Calculated properties

* the gas-phase oxidative addition Pt(acac)2 + HCl → PtH(acac)2Cl, acac: acetylacetonate: PBE0-D3(BJ)//ωB97X-D3(BJ) (remark: the same calculation in ωB97M-V missed its lab check on transition metals' reaction enthalpies; a species has a lower, rearranged form) enthalpy change of the reaction at 298 K 13.7 kJ mol⁻¹
* gas-phase reaction SnCl3(OEt) → SnCl3(OH) + C2H4: r2SCAN-D4//PBE0-D3(BJ) (remark: not checked against measurements) reaction enthalpy ΔHr at T = 298 K 65.7 kJ mol⁻¹
* gas-phase addition of H2 to MoO2I2 to form MoH(O)(OH)I2: CCSD(T)//ωB97X-D3(BJ) (remark: not checked against measurements) enthalpy change of the reaction at 298 K 43.3 kJ mol⁻¹
* gas-phase reaction SiCl3(CH2CH2CH3) + Si(OH)(OSiH3)3 → SiCl2(OH)(CH2CH2CH3) + SiCl(OSiH3)3, second reactant: a molecular model of a lone silanol; surface modeled: silica: ωB97M-V//ωB97X-D3(BJ) (remark: not checked against measurements) enthalpy change of the reaction at 298 K -3.6 kJ mol⁻¹, ΔrG(100 °C, 1 bar) -4.9 kJ mol⁻¹, ΔrG(200 °C, 1 bar) -5.0 kJ mol⁻¹, ΔrG(300 °C, 1 bar) -5.1 kJ mol⁻¹, ΔrG(400 °C, 1 bar) -5.1 kJ mol⁻¹
* gas-phase reaction GaMe2(OiPr) → GaMe2(OH) + propene: ωB97M-V//PBE0-D3(BJ) (remark: not checked against measurements) reaction enthalpy ΔHr at T = 298 K 58.8 kJ mol⁻¹, ΔrG (298 K, 1 bar) 6 kJ mol⁻¹, ΔrG (500 K, 1 bar) -32 kJ mol⁻¹, ΔrG (700 K, 1 bar) -70 kJ mol⁻¹
* gas-phase reaction SiH2(NEt2)2 + H2O → SiH2(NEt2)(OH) + HNEt2: r2SCAN-D4//PBE0-D3(BJ) (remark: not checked against measurements) reaction enthalpy ΔHr at T = 298 K -44.2 kJ mol⁻¹
* gas-phase reaction Ir(hfac)(C2H4)2 + NH3 → Ir(NH2)(C2H4)2 + Hhfac, hfac: hexafluoroacetylacetonato: CCSD(T)//PBE0-D3(BJ) (remark: not checked against measurements) reaction enthalpy ΔHr at T = 298 K 184.1 kJ mol⁻¹
* the gas-phase reaction Te(OMe)2 + H2O → Te(OH)(OMe) + MeOH: ωB97M-V//PBE0-D3(BJ) (remark: not checked against measurements) reaction enthalpy ΔHr at T = 298 K 8.1 kJ mol⁻¹, ΔrG (298 K, 1 bar) 2 kJ mol⁻¹, ΔrG (500 K, 1 bar) -3 kJ mol⁻¹, ΔrG (700 K, 1 bar) -7 kJ mol⁻¹
* the gas-phase reaction Al(CH3CH(CH2)CH3)2(EtCp) → Al(EtCp) + CH3CH(CH3)CH2CH2CH(CH3)CH3: ωB97M-V//PBE0-D3(BJ) (remark: not checked against measurements) reaction enthalpy ΔrH at T = 298 K 34.3 kJ mol⁻¹
* abstraction reaction Al(C2H5)3 + CH3 → Al(C2H4)(C2H5)2 + CH4 in the gas phase: PW6B95-D3(BJ)//ωB97X-D3(BJ) enthalpy change of the reaction at 298 K -91.1 kJ mol⁻¹
* the gas-phase reaction AlH2F → AlF + H2: rev-vdW-DF2//PBE0-D3(BJ) (remark: not checked against measurements) reaction enthalpy ΔrH at T = 298 K 44.9 kJ mol⁻¹
* the gas-phase reaction Ir(EtCp)(cod) → Ir(cod) + EtCp, cod: 1,5-cyclooctadiene: r2SCAN-D4//PBE0-D3(BJ) (remark: not checked against measurements) reaction enthalpy ΔrH at T = 298 K 447.7 kJ mol⁻¹
* abstraction reaction MoOCl4 + SiH3 → MoOCl3 + SiH3Cl in the gas phase: CCSD(T)//ωB97X-D3(BJ) (remark: the same calculation in ωB97M-V missed its lab check on transition metals' reaction enthalpies) enthalpy change of the reaction at 298 K -256.2 kJ mol⁻¹
* gas-phase oxidative addition of CH4 to RhCl(PF3) to form RhH(CH3)Cl(PF3): CCSD(T)//ωB97X-D3(BJ) (remark: the same calculation in ωB97M-V missed its lab check on transition metals' reaction enthalpies) enthalpy change of the reaction at 298 K -80.4 kJ mol⁻¹
* the gas-phase reaction Hdmap → CH3NCH2CH(CH3)OH + CH3, Hdmap: 1-dimethylamino-2-propanol: ωB97M(2)//PBE0-D3(BJ) (remark: not checked against measurements) reaction enthalpy ΔrH at T = 298 K 332.2 kJ mol⁻¹
* gas-phase reaction Al(CH3CH(CH2)CH3)2Cl → Al(CH3CH(CH2)CH3)Cl + CH3CH(CH2)CH3: optB88-vdW//PBE0-D3(BJ) (remark: not checked against measurements) reaction enthalpy ΔrH at T = 298 K 305.1 kJ mol⁻¹